gallium mononitride (GaN), missing gallium atom neighboring a substitutional boron impurity at the gallium site, charge -1, spin 1, about C1 symmetry, nucleus: Ga with 4 N at 1.92 to 1.99 Å, 3.62 Å from the atom with the most spin
functional: hybrid DFT (HSE06)
remark: the isotropic part lacks core polarization
isotropic hf interaction constant a of ⁶⁹Ga: -54.0 MHz
axial hyperfine coupling constant b of ⁶⁹Ga (with A∥ = a + 2b): 0.58 MHz

the gas-phase dissociation Zn(NEtMe)2⁺ → Zn(NEtMe)⁺ + NEtMe
functional: ωB97M-V//ωB97X-D3(BJ)
remark: not checked against measurements
0 K dissociation energy: 3.04 eV